Compound & Symmetry & System & Functional & Remark & Quadrupole coupling eQVzz/h of ⁹¹Zr [MHz] & Field-gradient asymmetry η \\
\hline
monoclinic ZrO2 & P21/c & F on O's site, charge 0, spin 1/2, on the O site with 3 Zr at a mean 2.09 Å, about C1 symmetry, nucleus: Zr with 7 O at 2.07 to 2.29 Å, 3.32 Å from the atom with the most spin & HSE06 & not checked against measurements & -22.0 & 0.18 \\
ordered Hf$_{0.5}$Zr$_{0.5}$O$_2$ & Pc, monoclinic & hydrogen-hydrogen pair (H$_{\mathrm{i}}$–H$_{\mathrm{i}}$), polar orthorhombic phase, Hf and Zr in alternate (001) planes, charge -1, spin 1/2, about C1 symmetry, nucleus: Zr with 7 O at 2.06 to 2.33 Å and 1 H at 2.22 Å, 3.71 Å from the atom with the most spin & HSE06 & not checked against measurements; this charge is never the stable one & -19.5 & 0.62 \\